[DFT (PBEsol)] B2 MnPd (Pm-3m) (remark: not the ground state; doubtful): mean Fermi velocity = 4.894 10⁵ m/s
[WC] rhombohedral Hf2GaC (No. 160), at a pressure of 8 GPa: mean Fermi velocity = 5.744 10⁵ m/s
[TPSS] trigonal V2C (No. 164) (remark: doubtful): mean Fermi velocity = 2.051 10⁵ m/s
[r2SCAN meta-GGA] ZnBi2 (P-3m1), +1.8% shear strain between [1-100] and [0001]: mean Fermi velocity = 7.392 10⁵ m/s, shear stress = -0.234 GPa
[DFT (PBEsol)] Mo2NiCo (P4/mmm), on the lattice of Mo2RhCo (remark: doubtful): mean Fermi velocity = 3.243 10⁵ m/s
[SCAN] tetragonal Ni2CuIn (No. 123) (remark: doubtful): mean Fermi velocity = 3.925 10⁵ m/s
[DFT (PBEsol)] rhombohedral PtCuO2 (No. 166) (remark: doubtful): mean Fermi velocity = 3.382 10⁵ m/s
[r2SCAN meta-GGA] TaMoW2 (Fm-3m) (remark: doubtful): mean Fermi velocity = 8.276 10⁵ m/s
[DFT (PBEsol)] Sr2PtZn (R3m) (remark: doubtful): mean Fermi velocity = 4.246 10⁵ m/s
[DFT (PBEsol)] orthorhombic InAlPSb (No. 47) (remark: doubtful): mean Fermi velocity = 8.494 10⁵ m/s
[rMS-RPBEl] Au3Cu (Pm-3m): mean Fermi velocity = 8.174 10⁵ m/s
[DFT (PBEsol)] rhombohedral AgZnIn2 (No. 166), biaxial ε_∥ = +2.4%, (0001) plane (remark: doubtful): mean Fermi velocity = 9.602 10⁵ m/s
[DFT-LDA] NiAs-type ScTe (P63/mmc), +2.25% shear strain between [1-100] and [11-20] (remark: doubtful): mean Fermi velocity = 2.766 10⁵ m/s
[HSE06 hybrid DFT] orthorhombic YLuSi2 (No. 38): mean Fermi velocity = 5.766 10⁵ m/s, shear modulus (Hill average) = 73.13 GPa, Young's modulus (Hill average) = 175.5 GPa, Poisson's ratio (Hill average) = 0.200, longitudinal speed of sound in a polycrystal = 5.527 km/s, transverse speed of sound in a polycrystal = 3.385 km/s
[r2SCAN meta-GGA] tetragonal AlTaNi2 (No. 123) (remark: doubtful): mean Fermi velocity = 4.571 10⁵ m/s
[HSE06 hybrid DFT] rhombohedral WPt3 (No. 166) (remark: doubtful): mean Fermi velocity = 7.052 10⁵ m/s